First-principles data

r²SCAN predicts that Co₂GaSe₄ (Fd3̄m) has a net spin moment of 0.14 μ_B/atom.
r²SCAN gives Sr₂Pd₃Si₅ (Ibam) an interband contribution to ε_2 at 0.5 eV of 98, an interband contribution to ε_2 at 0.75 eV of 52, an interband contribution to ε_2 at 1 eV of 30, an interband contribution to ε_2 at 1.25 eV of 22, an interband contribution to ε_2 at 1.5 eV of 19 and an interband contribution to ε_2 at 2 eV of 13.
r2SCAN + spin-orbit coupling gives CsGeH (P2₁/m) a hole-band spin splitting of 0.00 meV, a coefficient α of the SOC-induced valence-band spin splitting of 0.00 eV Å, a spin-splitting energy ΔE (CB) of 0.00 meV and a coefficient α of the linear-in-k spin splitting in the conduction band of 0.00 eV Å.
r²SCAN predicts that CaMg₄In₂ (P4₂/mnm) has a calcium 3d density of states at the Fermi energy per eV per calcium atom of 0.38, an indium 5s density of states at the Fermi energy per eV per indium atom of 0.048 and an indium 5p density of states at the Fermi energy per eV per indium atom of 0.68.
r²SCAN predicts that TlInGeF6 (P3m1) has a F 2p electron count per atom (filled states) of 5.6 and a band center ε_2p − E_VBM of occupied F states of -3.94 eV.
r2SCAN+U shifted to the HSE06 gap predicts that MgFeGaO₄ (Imma) has a zero-frequency electronic refractive index of 1.93, an ε_∞ of 3.72, a refractive index at 589 nm of 1.98, a Δn(λ → ∞) of 0.046, a birefringence (λ = 589 nm) of 0.059 and an Abbe number of 26.
r²SCAN predicts that Ca2Ni4RuGe3 (P-4m2) has a Ni 3d electron count per atom (filled states) of 8.9, an occupied Ni 3d band center relative to the Fermi level of -2.22 eV, a Ru 4d electron count per atom (filled states) of 7.5, an occupied Ru 4d band center relative to the Fermi level of -2.64 eV, a Ge 4s electron count per atom (filled states) of 1.6 and an occupied Ge 4s band center relative to the Fermi level of -9.23 eV.
r²SCAN predicts that Ti5GaAl2 (I4/mmm) has a dip position in the reflection spectrum of 560 nm and a reflectivity at the dip of 50 %.
r²SCAN gives TiCuGaAl (Pmmm) a reflectivity for light of wavelength 450 nm of 46 %, a reflectivity for light of wavelength 550 nm of 47 %, a reflectivity for light of wavelength 633 nm of 46 % and a reflectivity for light of wavelength 650 nm of 46 %.
r2SCAN+rVV10 gives Sn₄AsTe₃ (P4/mmm) a B_0 of 51 GPa.
r²SCAN predicts that Rb₂NaTlF₆ (C2/m) has a formation energy from the elements of -2.67 eV/atom.
r2SCAN+U+rVV10 predicts that Ge2MoF8 (P-1) has a B_0 of 24 GPa.